DFT results

r2SCAN run on Cu5Pd6Sn [Cmmm] finished: volume = 14 Å³ per atom
r2SCAN+rVV10 run on BaSe2Zn [Pnma] finished: mean electron effective mass = 0.48 electron masses
r2SCAN run on BLa6N3O6 [Cmcm] finished: field gradient Vzz (B) = 2.37 ×10²¹ V/m², field gradient's asymmetry (B) = 0.01, quadrupole coupling size (B) = 2.33 MHz, highest NQR line (B) = 1.16 MHz
HSE06 run on K3CeCd2O6 [C2/m] finished: sizes of the largest moments within atomic spheres (O) = 0.24 μB
r2SCAN run on Ni2Pd5Au2 [P-1] finished: resistivity times mean free path along worst axis = 13.7 ×10⁻¹⁶ Ω m², spin polarisation of current = 51 %
r2SCAN run on Y2Ir3AuGe4 [P-4m2] finished: electrons per atom (filled shells, Y 4d) = 2.0, band centre from the Fermi level (filled shells, Y 4d) = -2.71 eV, electrons per atom (filled shells, Ir 5d) = 8.1, band centre from the Fermi level (filled shells, Ir 5d) = -3.07 eV, electrons per atom (filled shells, Au 5d) = 9.5, band centre from the Fermi level (filled shells, Au 5d) = -5.69 eV
r2SCAN+rVV10 run on Bi2La3Y [P-4m2] finished: site moments (Y) = -0.21 μB
r2SCAN run on Ag4BaMgZn2 [R-3m] finished: colour CIELAB (L*) = 90, colour CIELAB (a*) = -1, colour CIELAB (b*) = 14, colour CIELAB (C*) = 14
r2SCAN run on Heusler Co2FeSn finished: elastic constant (C11) = 258 GPa, elastic constant (C12) = 144 GPa, elastic constant (C44) = 111 GPa
r2SCAN run on RuSi3Sr [I4mm] finished: states at the Fermi level = 0.41 per eV per atom
r2SCAN+U run on Mn2NbO12V3 [P1] finished: elastic constant (C45) = -3.7 GPa, elastic constant (C46) = -2.0 GPa, elastic constant (C56) = 6.8 GPa
r2SCAN run on YNi4Sn6 [I-42m] finished: nearest neighbours (Ni–Sn) = 2.51 Å, nearest neighbours (Y–Ni) = 3.16 Å
r2SCAN run on AgRu4Ti5 [P4/mmm] finished: interband ε2 (3 eV) = 26, interband ε2 (5 eV) = 12
r2SCAN run on ScRuAuZn [Pmmm] finished: elastic constant (C44) = 91.2 GPa, elastic constant (C55) = 91.3 GPa, elastic constant (C66) = 63.2 GPa
r2SCAN+U run on CuPtTaO6 [P42nm] finished: net magnetic moment = 0.2 μB per atom
r2SCAN run on AlFePt2 [Pmmm] finished: resistivity times mean free path along worst axis = 62.0 ×10⁻¹⁶ Ω m²
r2SCAN run on La9ScY2 [P4/mmm] finished: log moment slope with log volume = 2.09, hydrostatic bulk modulus = 25.7 GPa
r2SCAN run on CuPd4Pt [P2/m] finished: mean spins with what they induce (Pt) = 0.27 μB
r2SCAN run on Al3Ru4Si [P4/mmm] finished: states at the Fermi level per eV per atom of its element (Ru 4d) = 1.04, states at the Fermi level per eV per atom of its element (Al 3p) = 0.15, states at the Fermi level per eV per atom of its element (Si 3p) = 0.099
r2SCAN run on SeY2Zn [Cmcm] finished: mean Bader charge (Y) = 1.60 e, mean Bader charge (Zn) = -1.58 e, mean Bader charge (Se) = -1.62 e
r2SCAN run on H2I2O3Pb3 [C2/m] finished: bulk over shear modulus = 2.15, longitudinal sound speed = 2.02 km/s, transverse sound speed = 1.08 km/s, mean sound speed = 1.21 km/s, Debye temperature = 124 K, minimum lattice thermal conductivity = 0.28 W/(m K)
r2SCAN+rVV10 run on CF3I [Cmce] finished: mean Bader charge (C) = 1.86 e, mean Bader charge (I) = 0.15 e, mean Bader charge (F) = -0.67 e
r2SCAN run on AlNi2Zr2 [P4/mbm] finished: states at the Fermi level per eV per atom of its element (Zr 4d) = 0.71, states at the Fermi level per eV per atom of its element (Ni 3d) = 0.33, states at the Fermi level per eV per atom of its element (Al 3p) = 0.43
r2SCAN run on B12BrH12Rb3 [R-3m] finished: bulk over shear modulus = 1.54, longitudinal sound speed = 3.67 km/s, transverse sound speed = 2.16 km/s, mean sound speed = 2.40 km/s, Debye temperature = 310 K, minimum lattice thermal conductivity = 0.84 W/(m K)